First-principles data

According to PBEsol, BaPd4B (Pnma) (r2SCAN structure, axes b < a < c) has a mean Fermi velocity v$_{F}$ of 4.73 ×10⁵ m/s. At the PBEsol level, tetragonal CsCu$_{4}$Se$_{3}$ (P4/mmm) (crystal structure from r2SCAN) shows a mean Fermi velocity v$_{F}$ of 3.09 ×10⁵ m/s. According to r2SCAN, epsilon1-Cu3Ge (Pmmn) (r2SCAN structure, axes a < c < b) has a mean Fermi velocity v$_{F}$ of 9.66 ×10⁵ m/s. At the HSE06 level, tetragonal CaCu$_{2}$Ge$_{2}$ (I4/mmm) (crystal structure from r2SCAN) shows a mean Fermi velocity v$_{F}$ of 10.6 ×10⁵ m/s. According to r2SCAN, YRe4Si2 (P42/mnm) (r2SCAN structure) has a mean Fermi velocity v$_{F}$ of 4.52 ×10⁵ m/s. According to r2SCAN, orthorhombic LuNiGa (Pnma) (r2SCAN-optimized geometry with lattice parameters b < a < c) has a mean Fermi velocity v$_{F}$ of 4.36 ×10⁵ m/s. According to r2SCAN, tetragonal La$_{2}$BiN (P4/nmm) (crystal structure from r2SCAN) (remark: without dispersion, so weakly bound layers or chains may lie too far apart; its Fermi surface is small, so slight doping could change this greatly; it has a gap, or nearly one, in some functional, so may be no metal) has a mean Fermi velocity v$_{F}$ of 2.58 ×10⁵ m/s. At the r2SCAN + spin-orbit coupling level, hexagonal Lu$_{5}$Si$_{3}$ (P6$_{3}$/mcm) (crystal structure from r2SCAN) shows a mean Fermi velocity v$_{F}$ of 3.10 ×10⁵ m/s. At the PBEsol level, tetragonal Li$_{2}$PdH$_{2}$ (I4/mmm) (crystal structure from r2SCAN) shows a mean Fermi velocity v$_{F}$ of 7.74 ×10⁵ m/s. According to LAK, L21 Ni$_{2}$ZrSn (crystal structure from r2SCAN) has a mean Fermi velocity v$_{F}$ of 4.32 ×10⁵ m/s. According to HSE06, SrGa2 (P6/mmm) (r2SCAN structure) has a mean Fermi velocity v$_{F}$ of 7.16 ×10⁵ m/s. At the LAK level, cubic Li$_{2}$IrGa (F$\bar{4}$3m) (crystal structure from r2SCAN) shows a mean Fermi velocity v$_{F}$ of 9.49 ×10⁵ m/s. According to PBEsol, skutterudite-type nickel triphosphide (crystal structure from r2SCAN) has a mean Fermi velocity v$_{F}$ of 3.12 ×10⁵ m/s. According to PBEsol, Hf2Ni3Si4 (Cmce) (r2SCAN structure, axes a < c < b) has a mean Fermi velocity v$_{F}$ of 3.87 ×10⁵ m/s. At the HSE06 level, orthorhombic LuIrGe (Pnma) (r2SCAN-optimized geometry with lattice parameters b < a < c) shows a mean Fermi velocity v$_{F}$ of 4.17 ×10⁵ m/s. According to r2SCAN + spin-orbit coupling, tetragonal Ti$_{3}$Pd$_{5}$ (P4/mmm) (crystal structure from r2SCAN) (remark: the lattice has imaginary phonons at 295 K in one or more functionals) has a mean Fermi velocity v$_{F}$ of 4.03 ×10⁵ m/s.